{"formula": "NiPtGa", "sg": "#12", "xc": "DFT (r2SCAN)", "lowest energy change on exchanging the positions of two dissimilar atoms [eV]": 0.28}
{"formula": "KCdP", "sg": "#129", "case": "elements: metals", "xc": "DFT (r2SCAN)", "lowest energy change on exchanging the positions of two dissimilar atoms [eV]": 2.87}
{"formula": "CsHgTe", "sg": "#71", "xc": "DFT (r2SCAN)", "lowest energy change on exchanging the positions of two dissimilar atoms [eV]": 1.30}
{"formula": "EuLu2O4", "sg": "#62", "xc": "DFT (r2SCAN)", "lowest energy change on exchanging the positions of two dissimilar atoms [eV]": 1.64}
{"formula": "Fe3Pt4Ag", "sg": "P4/mmm", "xc": "DFT (r2SCAN)", "lowest energy change on exchanging the positions of two dissimilar atoms [eV]": 0.73}
{"formula": "MgNiAl4", "sg": "#63", "case": "elements: metals", "xc": "DFT (r2SCAN)", "lowest energy change on exchanging the positions of two dissimilar atoms [eV]": 0.66}
{"formula": "Ba2AgScO4", "sg": "#123", "xc": "DFT (r2SCAN)", "lowest energy change on exchanging the positions of two dissimilar atoms [eV]": 3.58}
{"formula": "AuSn3Se2", "sg": "#139", "xc": "r²SCAN+rVV10", "lowest energy change on exchanging the positions of two dissimilar atoms [eV]": 1.01}
{"formula": "Gd3Co4Ge4", "sg": "#217", "xc": "DFT (r2SCAN)", "lowest energy change on exchanging the positions of two dissimilar atoms [eV]": 2.59}
{"formula": "chalcopyrite MgSiAs2", "xc": "DFT (r2SCAN)", "lowest energy change on exchanging the positions of two dissimilar atoms [eV]": 1.73}
{"formula": "MgZn4Te5", "sg": "#156", "xc": "DFT (r2SCAN)", "lowest energy change on exchanging the positions of two dissimilar atoms [eV]": -0.05}
{"formula": "Ge2Te3", "sg": "#162", "xc": "r²SCAN+rVV10", "lowest energy change on exchanging the positions of two dissimilar atoms [eV]": 0.90}